DFT results

Ag$_{2}$CaZn$_{2}$ in I4/mmm, tetragonal
functional: DFT (r2SCAN)
absorption cross section per particle volume (C$_{abs}$/V) for a small sphere immersed in water, 400 to 700 nm: 23 μm²/μm³
absorption cross section per particle volume (C$_{abs}$/V) for a small sphere immersed in water, 700 to 1350 nm: 2.0 μm²/μm³

Ba$_{4}$CaO$_{12}$Ta$_{3}$ in Im$\bar{3}$m, cubic
functional: DFT (r2SCAN)
absorption cross section per particle volume (C$_{abs}$/V) for a small sphere immersed in water, 400 to 700 nm: 1.1 μm²/μm³
absorption cross section per particle volume (C$_{abs}$/V) for a small sphere immersed in water, 700 to 1350 nm: 2.6 μm²/μm³

ordered Ti$_{2}$Ga$_{0.5}$Al$_{2.5}$ in P4/m, tetragonal
functional: DFT (r2SCAN)
absorption cross section per particle volume (C$_{abs}$/V) for a small sphere immersed in water, 400 to 700 nm: 15 μm²/μm³
absorption cross section per particle volume (C$_{abs}$/V) for a small sphere immersed in water, 700 to 1350 nm: 5.2 μm²/μm³

AgCaGaMg in F$\bar{4}$3m, cubic
functional: DFT (r2SCAN)
absorption cross section per particle volume (C$_{abs}$/V) for a small sphere immersed in water, 400 to 700 nm: 25 μm²/μm³
absorption cross section per particle volume (C$_{abs}$/V) for a small sphere immersed in water, 700 to 1350 nm: 3.3 μm²/μm³

Nd$_{3}$Pt$_{2}$ in R$\bar{3}$, rhombohedral
functional: DFT (r2SCAN)
absorption cross section per particle volume (C$_{abs}$/V) for a small sphere immersed in water, 400 to 700 nm: 22 μm²/μm³
absorption cross section per particle volume (C$_{abs}$/V) for a small sphere immersed in water, 700 to 1350 nm: 5.2 μm²/μm³

Pd$_{2}$Zn$_{2}$Zr in C2/m, monoclinic
functional: DFT (r2SCAN)
absorption cross section per particle volume (C$_{abs}$/V) for a small sphere immersed in water, 400 to 700 nm: 16 μm²/μm³
absorption cross section per particle volume (C$_{abs}$/V) for a small sphere immersed in water, 700 to 1350 nm: 4.6 μm²/μm³

Ge$_{2}$IrNiY in P4/nmm, tetragonal
functional: DFT (r2SCAN)
absorption cross section per particle volume (C$_{abs}$/V) for a small sphere immersed in water, 400 to 700 nm: 16 μm²/μm³
absorption cross section per particle volume (C$_{abs}$/V) for a small sphere immersed in water, 700 to 1350 nm: 7.2 μm²/μm³

Ca8Si11 in Imm2
functional: DFT (r2SCAN)
absorption cross section per particle volume (C$_{abs}$/V) for a small sphere immersed in water, 400 to 700 nm: 12 μm²/μm³
absorption cross section per particle volume (C$_{abs}$/V) for a small sphere immersed in water, 700 to 1350 nm: 9.5 μm²/μm³

AlIrO$_{6}$Sr$_{2}$ in Fm$\bar{3}$m, cubic
functional: DFT (r2SCAN)
absorption cross section per particle volume (C$_{abs}$/V) for a small sphere immersed in water, 400 to 700 nm: 8.7 μm²/μm³
absorption cross section per particle volume (C$_{abs}$/V) for a small sphere immersed in water, 700 to 1350 nm: 22 μm²/μm³

BaMg$_{2}$Pd$_{3}$ in P6/mmm, hexagonal
functional: DFT (r2SCAN)
absorption cross section per particle volume (C$_{abs}$/V) for a small sphere immersed in water, 400 to 700 nm: 26 μm²/μm³
absorption cross section per particle volume (C$_{abs}$/V) for a small sphere immersed in water, 700 to 1350 nm: 4.3 μm²/μm³

AuGa$_{2}$Ir$_{2}$ in P4/mbm, tetragonal
functional: DFT (r2SCAN)
absorption cross section per particle volume (C$_{abs}$/V) for a small sphere immersed in water, 400 to 700 nm: 17 μm²/μm³
absorption cross section per particle volume (C$_{abs}$/V) for a small sphere immersed in water, 700 to 1350 nm: 6.2 μm²/μm³

GaRhScZn in F$\bar{4}$3m, cubic
functional: DFT (r2SCAN)
absorption cross section per particle volume (C$_{abs}$/V) for a small sphere immersed in water, 400 to 700 nm: 17 μm²/μm³
absorption cross section per particle volume (C$_{abs}$/V) for a small sphere immersed in water, 700 to 1350 nm: 8.9 μm²/μm³

Ba$_{2}$In$_{7}$Si in P$\bar{4}$m2, tetragonal
functional: DFT (r2SCAN)
absorption cross section per particle volume (C$_{abs}$/V) for a small sphere immersed in water, 400 to 700 nm: 13 μm²/μm³
absorption cross section per particle volume (C$_{abs}$/V) for a small sphere immersed in water, 700 to 1350 nm: 4.5 μm²/μm³

LaAg2SnSi in I4mm
functional: DFT (r2SCAN)
absorption cross section per particle volume (C$_{abs}$/V) for a small sphere immersed in water, 400 to 700 nm: 15 μm²/μm³
absorption cross section per particle volume (C$_{abs}$/V) for a small sphere immersed in water, 700 to 1350 nm: 6.9 μm²/μm³

Au$_{4}$CaPd in F$\bar{4}$3m, cubic
functional: DFT (r2SCAN)
absorption cross section per particle volume (C$_{abs}$/V) for a small sphere immersed in water, 400 to 700 nm: 20 μm²/μm³
absorption cross section per particle volume (C$_{abs}$/V) for a small sphere immersed in water, 700 to 1350 nm: 3.4 μm²/μm³

HgIn$_{2}$Y in P4/mmm, tetragonal
functional: DFT (r2SCAN)
absorption cross section per particle volume (C$_{abs}$/V) for a small sphere immersed in water, 400 to 700 nm: 15 μm²/μm³
absorption cross section per particle volume (C$_{abs}$/V) for a small sphere immersed in water, 700 to 1350 nm: 2.5 μm²/μm³

Co$_{2}$Ga$_{5}$Zr in I4/mmm, tetragonal
functional: DFT (r2SCAN)
absorption cross section per particle volume (C$_{abs}$/V) for a small sphere immersed in water, 400 to 700 nm: 11 μm²/μm³
absorption cross section per particle volume (C$_{abs}$/V) for a small sphere immersed in water, 700 to 1350 nm: 5.2 μm²/μm³

CTaZr in Pmmn, orthorhombic
functional: DFT (r2SCAN)
absorption cross section per particle volume (C$_{abs}$/V) for a small sphere immersed in water, 400 to 700 nm: 16 μm²/μm³
absorption cross section per particle volume (C$_{abs}$/V) for a small sphere immersed in water, 700 to 1350 nm: 5.7 μm²/μm³

AlFeNi$_{2}$ in I4/mmm, tetragonal
functional: DFT (r2SCAN)
absorption cross section per particle volume (C$_{abs}$/V) for a small sphere immersed in water, 400 to 700 nm: 14 μm²/μm³
absorption cross section per particle volume (C$_{abs}$/V) for a small sphere immersed in water, 700 to 1350 nm: 9.2 μm²/μm³

Bi$_{2}$IrMg$_{8}$ in C2/m, monoclinic
functional: DFT (r2SCAN)
absorption cross section per particle volume (C$_{abs}$/V) for a small sphere immersed in water, 400 to 700 nm: 11 μm²/μm³
absorption cross section per particle volume (C$_{abs}$/V) for a small sphere immersed in water, 700 to 1350 nm: 4.9 μm²/μm³

La$_{2}$Ni$_{3}$Si$_{5}$ in Ibam, orthorhombic
functional: DFT (r2SCAN)
absorption cross section per particle volume (C$_{abs}$/V) for a small sphere immersed in water, 400 to 700 nm: 14 μm²/μm³
absorption cross section per particle volume (C$_{abs}$/V) for a small sphere immersed in water, 700 to 1350 nm: 6.2 μm²/μm³

Au$_{3}$Ba$_{2}$Zn in Fmmm, orthorhombic
functional: DFT (r2SCAN)
absorption cross section per particle volume (C$_{abs}$/V) for a small sphere immersed in water, 400 to 700 nm: 30 μm²/μm³
absorption cross section per particle volume (C$_{abs}$/V) for a small sphere immersed in water, 700 to 1350 nm: 10 μm²/μm³

LaAg4 in I4/mmm
functional: DFT (r2SCAN)
absorption cross section per particle volume (C$_{abs}$/V) for a small sphere immersed in water, 400 to 700 nm: 36 μm²/μm³
absorption cross section per particle volume (C$_{abs}$/V) for a small sphere immersed in water, 700 to 1350 nm: 5.1 μm²/μm³

AsCeORu in P4/nmm, tetragonal
functional: DFT (r2SCAN)
absorption cross section per particle volume (C$_{abs}$/V) for a small sphere immersed in water, 400 to 700 nm: 17 μm²/μm³
absorption cross section per particle volume (C$_{abs}$/V) for a small sphere immersed in water, 700 to 1350 nm: 5.2 μm²/μm³

GaNi$_{6}$Te$_{2}$ in I4mm, tetragonal
functional: DFT (r2SCAN)
absorption cross section per particle volume (C$_{abs}$/V) for a small sphere immersed in water, 400 to 700 nm: 24 μm²/μm³
absorption cross section per particle volume (C$_{abs}$/V) for a small sphere immersed in water, 700 to 1350 nm: 4.2 μm²/μm³

ordered W$_{0.25}$Mo$_{0.75}$ in Cmmm, orthorhombic
functional: DFT (r2SCAN)
absorption cross section per particle volume (C$_{abs}$/V) for a small sphere immersed in water, 400 to 700 nm: 9.0 μm²/μm³
absorption cross section per particle volume (C$_{abs}$/V) for a small sphere immersed in water, 700 to 1350 nm: 4.8 μm²/μm³

Ga$_{4}$Pt$_{2}$Sc$_{3}$ in C2/m, monoclinic
functional: DFT (r2SCAN)
absorption cross section per particle volume (C$_{abs}$/V) for a small sphere immersed in water, 400 to 700 nm: 15 μm²/μm³
absorption cross section per particle volume (C$_{abs}$/V) for a small sphere immersed in water, 700 to 1350 nm: 4.5 μm²/μm³

In$_{2}$SrY in P4/mmm, tetragonal
functional: DFT (r2SCAN)
absorption cross section per particle volume (C$_{abs}$/V) for a small sphere immersed in water, 400 to 700 nm: 17 μm²/μm³
absorption cross section per particle volume (C$_{abs}$/V) for a small sphere immersed in water, 700 to 1350 nm: 5.9 μm²/μm³

Y2Cu4Ge3Si in P-4m2
functional: DFT (r2SCAN)
absorption cross section per particle volume (C$_{abs}$/V) for a small sphere immersed in water, 400 to 700 nm: 15 μm²/μm³
absorption cross section per particle volume (C$_{abs}$/V) for a small sphere immersed in water, 700 to 1350 nm: 6.8 μm²/μm³

LaCuAsF in P4/nmm
functional: DFT (r2SCAN)
absorption cross section per particle volume (C$_{abs}$/V) for a small sphere immersed in water, 400 to 700 nm: 10 μm²/μm³
absorption cross section per particle volume (C$_{abs}$/V) for a small sphere immersed in water, 700 to 1350 nm: 1.3 μm²/μm³

ordered Ta$_{0.5}$Nb$_{0.5}$Mn in P4/mmm, tetragonal
functional: DFT (r2SCAN)
absorption cross section per particle volume (C$_{abs}$/V) for a small sphere immersed in water, 400 to 700 nm: 6.9 μm²/μm³
absorption cross section per particle volume (C$_{abs}$/V) for a small sphere immersed in water, 700 to 1350 nm: 2.0 μm²/μm³

AgCu$_{7}$ in Fmmm, orthorhombic
functional: DFT (r2SCAN)
absorption cross section per particle volume (C$_{abs}$/V) for a small sphere immersed in water, 400 to 700 nm: 29 μm²/μm³
absorption cross section per particle volume (C$_{abs}$/V) for a small sphere immersed in water, 700 to 1350 nm: 1.0 μm²/μm³